First-principles data

Crystal & Symmetry & Case & Theory & Average outward relaxation of the first-neighbor shell around the defect [Å] & Maximum host-atom displacement Δr_max [Å] \\
\hline
NiPt₃Co₂ & P3̄ & neutral platinum-site vacancy (V_Pt), supercell size: 36 atoms & DFT (PBEsol) & -0.058 & 0.120 \\
AlGa₆As₇ & R3 & neutral gallium-on-arsenic antisite (Ga_As) (site 3 of 3), supercell size: 42 atoms & r2SCAN meta-GGA & -0.022 & 0.044 \\
AlPt₄Mg₂Si₃ & P4̄m2 & neutral platinum-on-magnesium antisite (Pt_Mg), supercell size: 40 atoms & r2SCAN meta-GGA & -0.023 & 0.212 \\
BaSrAg2Zn2 & P-3m1 & neutral Sr vacancy, 24-atom cell & r2SCAN meta-GGA & -0.022 & 0.064 \\
CaSb & P6₃/mmc & neutral antimony-site vacancy (V_Sb), supercell size: 32 atoms & r2SCAN meta-GGA & 0.125 & 0.197 \\
Co₇Ti₄Ge₃Si₃ & R3m & neutral germanium-on-cobalt antisite (Ge_Co) (6-fold site), supercell size: 34 atoms & r2SCAN meta-GGA & 0.109 & 0.175 \\
Sn₄AsTe₂S & P2/m & neutral tin-site vacancy (V_Sn) (next to 1 As, 2 S and 3 Te), supercell size: 32 atoms & r2SCAN meta-GGA & 0.059 & 0.296 \\
Ti₂WNbC₄ & R3̄m & neutral tungsten-site vacancy (V_W), supercell size: 32 atoms & r2SCAN meta-GGA & 0.042 & 0.066 \\
Al5Ge & Cmmm & neutral Ge-on-Al antisite (site 1 of 3), 36-atom cell & r2SCAN meta-GGA & 0.027 & 0.091 \\
Zn₂Cd₂STe₃ & Pm & neutral tellurium-on-sulfur antisite (Te_S), supercell size: 32 atoms & r2SCAN meta-GGA & 0.226 & 0.244 \\
ordered PtGe₀.₅Si₀.₅ & Pmc2₁ & neutral silicon-site vacancy (V_Si) (site 1 of 2), supercell size: 32 atoms & r2SCAN meta-GGA & 0.032 & 0.140 \\
Sn₃TiS₄Te₄ & C2/m & neutral tellurium-site vacancy (V_Te) (next to 2 Sn, 1 Te and 1 Ti), supercell size: 36 atoms & r2SCAN meta-GGA & 0.037 & 0.515 \\
InVTiC & P3̄m1 & neutral vanadium-site vacancy (v_V), supercell size: 32 atoms & r2SCAN meta-GGA & 0.049 & 0.107 \\
MgZn5SSe5 & Pm & neutral Se vacancy (site 3 of 5), 24-atom cell & HSE06 hybrid DFT & -0.212 & 0.684 \\
In₄RhIr₃ & I4/mmm & neutral iridium-on-indium antisite (Ir_In), supercell size: 32 atoms & r2SCAN meta-GGA & -0.029 & 0.087 \\
MoW₂NbSe₈ & Cm & neutral niobium-on-tungsten antisite (Nb_W) (site 2 of 2), supercell size: 24 atoms & r2SCAN+D3(BJ) & 0.032 & 0.035 \\